First-principles data

compound	space group	system	functional	remark	ionization potential [eV]
Br2 S2 Zr1	-	neutral S$_{\mathrm{Br}}$ in a sheet, 30-atom cell	DFT (r2SCAN)	doubtful	6.35
monoclinic Al2 Ge1 Mg1 O6(010) surface	#15	10.2 Å film	hybrid DFT (HSE06)	-	7.03
Ca2ZrO4	Pbam	(010) surface, 14.7 Å film	SCAN+rVV10	-	5.14
GaAl4N2P3	I-4m2	(100) surface, 5.4 Å film	HISS	-	4.72
rhombohedral Al1 Co1 La2 O6(11$\bar{2}$0) surface	#148	8.0 Å film	r²SCAN+rVV10	-	5.60
orthorhombic Cd5 S3 Se1 Te1(100) surface	#44	8.5 Å film	DFT-PBEsol	-	5.34
ZnInPS	R3m	(11-20) surface, 4.0 Å film	DFT-PBEsol	-	5.70
orthorhombic As1 Li2 Na1 O4(110) surface	#31	8.4 Å film	DFT-PBEsol	-	5.50
Ag2GeSSe2	Cmc21	(100) surface, 18.2 Å film	hybrid DFT (HSE06)	-	5.93
monoclinic Cs2 S4 Sn2 Sr1(100) surface	#12	7.9 Å film	HISS+SOC	-	5.33
monoclinic O4 Sr1 Te1(010) surface	#13	12.1 Å film	HISS	-	7.32
GaAl4As5	I-4m2	(100) surface, 4.0 Å film	hybrid DFT (HSE06)	-	6.05
Cd1 Sb1 Tl1	-	(010) film, about 10 Å thick, with Na for the outermost Tl	HISS+SOC	-	4.36
rhombohedral In1 Sb1 Se2(10$\bar{1}$0) surface	#166	12.0 Å film	DFT (r2SCAN)	-	4.65
orthorhombic Sc2 Se3(010) surface	#70	5.4 Å film	HISS	-	6.38
orthorhombic Cd2 Mg1 S1 Se2(010) surface	#44	12.6 Å film	DFT-PBEsol	-	6.06